First-principles data

We ran derived from displacements and Berry phases for the dielectric response (r2SCAN+U) on copper titanate (CuTiO₃) in P1̄, No. 2 and found that its lowest polar vibration is 131 cm⁻¹. When IrO₆Y₂ in P2₁/c, No. 14 is calculated with derived from displacements and Berry phases for the dielectric response (r2SCAN), the lowest polar vibration is 165 cm⁻¹. We ran derived from displacements and Berry phases for the dielectric response (r2SCAN+U+rVV10) on Ba₂CuF₆ in Cmce, No. 64 and found that its lowest polar vibration is 75 cm⁻¹. We ran derived from displacements and Berry phases for the dielectric response (r2SCAN+U) on Na6Cu3Ti2SnO12 in C2/m and found that its lowest polar vibration is 146 cm⁻¹. When Ge₅Mn₄O₂₀Ti₃ in P1̄, No. 2 is calculated with derived from displacements and Berry phases for the dielectric response (r2SCAN+U), the lowest polar vibration is 106 cm⁻¹. We ran derived from displacements and Berry phases for the dielectric response (r2SCAN) on Cu₃Na₆O₁₂Ti₂Zr in C2/m, No. 12 and found that its lowest polar vibration is 103 cm⁻¹. When CsF₄Hg in C2/c, No. 15 is calculated with derived from displacements and Berry phases for the dielectric response (r2SCAN+rVV10), the lowest polar vibration is 55 cm⁻¹. When FeAlF5 in Immm is calculated with derived from displacements and Berry phases for the dielectric response (r2SCAN+U), the lowest polar vibration is 137 cm⁻¹. When CuTa2O6 in P21/c is calculated with derived from displacements and Berry phases for the dielectric response (r2SCAN+U), the lowest polar vibration is 125 cm⁻¹. When CoO₈SnTa₂ in P4̄2₁m, No. 113 is calculated with derived from displacements and Berry phases for the dielectric response (r2SCAN+U), the lowest polar vibration is 47 cm⁻¹. When manganese tantalate (MnTa₂O₆) in P4₂/mnm, No. 136 is calculated with derived from displacements and Berry phases for the dielectric response (r2SCAN+U), the lowest polar vibration is 110 cm⁻¹. When CoTiNb2O8 in C2 is calculated with derived from displacements and Berry phases for the dielectric response (r2SCAN+U), the lowest polar vibration is 79 cm⁻¹. We ran derived from displacements and Berry phases for the dielectric response (r2SCAN+U+rVV10) on CuAlF5 in C2/c and found that its lowest polar vibration is 120 cm⁻¹. We ran derived from displacements and Berry phases for the dielectric response (r2SCAN+U) on Fe₂O₆W in P4₂/mnm, No. 136 and found that its lowest polar vibration is 44 cm⁻¹. When LiCu2GaTi2O8 in Imm2 is calculated with derived from displacements and Berry phases for the dielectric response (r2SCAN+U), the lowest polar vibration is 97 cm⁻¹. We ran derived from displacements and Berry phases for the dielectric response (r2SCAN+U+rVV10) on CaCu₂O₃ in Pmmn, No. 59 and found that its lowest polar vibration is 94 cm⁻¹. We ran derived from displacements and Berry phases for the dielectric response (r2SCAN+U) on distrontium cuprate (Sr₂CuO₃) in Immm, No. 71 and found that its lowest polar vibration is 160 cm⁻¹. We ran derived from displacements and Berry phases for the dielectric response (r2SCAN+U) on chromium vanadate (CrVO₄) in C2/m, No. 12 and found that its lowest polar vibration is 93 cm⁻¹. When Cu₂O₃Sr in Cmmm, No. 65 is calculated with derived from displacements and Berry phases for the dielectric response (r2SCAN+U), the lowest polar vibration is 122 cm⁻¹. We ran derived from displacements and Berry phases for the dielectric response (r2SCAN) on O₆RuTiY in P2₁/c, No. 14 and found that its lowest polar vibration is 115 cm⁻¹. When Ba3SrNiO5 in P4/nmm is calculated with derived from displacements and Berry phases for the dielectric response (r2SCAN+U), the lowest polar vibration is 34 cm⁻¹. When CaFeF5 in C2/c is calculated with derived from displacements and Berry phases for the dielectric response (r2SCAN+U), the lowest polar vibration is 118 cm⁻¹.